Computed values

PBEsol gives substitutional Pb on the In site (5-fold site) in In<sub>2</sub>Mg<sub>3</sub>O<sub>6</sub> (space group R3m, no. 160) (1 in every 6 substituted) a calculated E<sub>gap</sub> (HOMO-LUMO) of 0.000 eV.
PBEsol gives a neutral Ba vacancy (12-fold site) in Ba3Al2Sn3 (space group P21/m) (32-atom cell) a calculated E<sub>gap</sub> (HOMO-LUMO) of 0.000 eV.
N12 predicts that Al substituting for Sn (next to 2 S and 4 Se) in ZrSn3S4Se4 (space group Cm) (1 in 6) has a calculated E<sub>gap</sub> (HOMO-LUMO) of 0.000 eV.
HSE06 gives substitutional W on the Ag site in AgBC<sub>4</sub>N<sub>4</sub> (silver tetracyanoborate) (space group P-43m, no. 215) (1 in every 4 substituted) (remark: doubtful: the run may have ended in a false, metastable or unconverged electronic or spin state) a calculated E<sub>gap</sub> (HOMO-LUMO) of 0.239 eV.